First-principles data

free-standing (001) slab of polar orthorhombic (Pca21) Hf0.5Zr0.5O2 with 6 cation layers, P ∥ c, Hf/Zr layer-ordered, 1×2 supercell, passivated by 2 OH⁻ on the +P face and 2 H⁺ on the −P face, 1 Ba_Hf + 1 V_O per 53 Å², dopants in the top cation layer of the +P face | LDA on r2SCAN+rVV10 geometries (remark: the same calculation in r2SCAN+rVV10 missed its lab check; includes a lasting rearrangement of the host; includes a rearrangement of a face with the dopants in the middle) | E_seg of Ba referenced to the middle of the film, negative = favorable -2.157 eV per Ba
free-standing (001) slab of polar orthorhombic (Pca21) ZrO2 with 6 cation layers, P ∥ c, 1×2 supercell of area 53 Å², 2 OH⁻/H⁺ adsorbate pairs on the +/− polar faces, 1 Ba on Zr sites plus 1 V_O, dopants in the first cation layer at the − face | r2SCAN on r2SCAN+rVV10 geometries (remark: the same calculation in r2SCAN+rVV10 missed its lab check; includes a lasting rearrangement of the host) | E_seg of Ba referenced to the middle of the film, negative = favorable -2.416 eV per Ba